Computed values

Zr5RuCu4 [P4/mmm] | DFT-r2SCAN | calculated band gap: 0.00 eV
CuZr2Sc [No. 71] | DFT-r2SCAN | states at the Fermi level: 0.89 per eV per atom